First-principles data

We ran r2SCAN+rVV10 on SnFeAs in No. 129 (remark: the magnetic order is undecided) and found that its largest local moment is 2.83 μ_B, its magnetic polarization J is 0.51 T, its magnitude of the spin polarisation P at the Fermi energy is 26 % and its FM stabilisation energy against the most favourable competing order is 0.0 meV per magnetic atom.
We ran r2SCAN+rVV10 on Mn3SiSe5 in No. 31 and found that its largest local moment is 4.38 μ_B, its magnetic polarization J is 0.00 T and its FM stabilisation energy against the most favourable competing order is -104 meV per magnetic atom.
We ran r2SCAN+U+rVV10 on SnCrF7 in No. 127 and found that its largest local moment is 2.32 μ_B, its magnetic polarization J is 0.00 T and its FM stabilisation energy against the most favourable competing order is -35 meV per magnetic atom.
We ran r2SCAN on GaCuO3 in No. 166 and found that its largest local moment is 0.99 μ_B, its magnetic polarization J is 0.00 T and its FM stabilisation energy against the most favourable competing order is -1 meV per magnetic atom.
We ran r2SCAN+rVV10 on MoBiSbSe5 in No. 160 and found that its largest local moment is 0.81 μ_B, its magnetic polarization J is 0.00 T, its magnitude of the spin polarisation P at the Fermi energy is 0.00 % and its FM stabilisation energy against the most favourable competing order is -10 meV per magnetic atom.
When ZnVZr in No. 99 is calculated with r2SCAN, the largest local moment is 1.62 μ_B, the magnetic polarization J is 0.00 T and the magnitude of the spin polarisation P at the Fermi energy is 0.00 %.
When Ir3PaB2 in No. 191 is calculated with r2SCAN, the largest local moment is 0.77 μ_B, the magnetic polarization J is 0.00 T, the magnitude of the spin polarisation P at the Fermi energy is 0.00 % and the FM stabilisation energy against the most favourable competing order is -5 meV per magnetic atom.
We ran r2SCAN on GaFe2TiC2 in No. 194 and found that its largest local moment is 1.44 μ_B, its magnetic polarization J is 0.00 T, its magnitude of the spin polarisation P at the Fermi energy is 0.00 % and its FM stabilisation energy against the most favourable competing order is -102.8 meV per magnetic atom.
We ran r2SCAN on NiMnAs in No. 189 and found that its largest local moment is 3.79 μ_B, its magnetic polarization J is 0.00 T, its magnitude of the spin polarisation P at the Fermi energy is 0.00 % and its FM stabilisation energy against the most favourable competing order is -24 meV per magnetic atom.
We ran r2SCAN on RuGaO4 in No. 14 and found that its largest local moment is 1.40 μ_B, its magnetic polarization J is 0.00 T and its FM stabilisation energy against the most favourable competing order is -157.4 meV per magnetic atom.
We ran r2SCAN+U on Co2Li4Na2O5 in No. 31 and found that its largest local moment is 2.44 μ_B, its magnetic polarization J is 0.00 T and its FM stabilisation energy against the most favourable competing order is -32 meV per magnetic atom.
We ran r2SCAN+U on WIn3O6 in No. 148 and found that its largest local moment is 1.53 μ_B, its magnetic polarization J is 0.00 T and its FM stabilisation energy against the most favourable competing order is -149 meV per magnetic atom.